crystal	symmetry	theory	remark	result
Ca3 N6 W2	I4/mmm	MS0	doubtful: it includes the strain energy of another functional's geometry	formation energy from the elements -0.91 eV/atom
Ca2 I1 O6 Sc1	R3	DFT (r2SCAN)	-	cell volume per atom 13.2 Å3/atom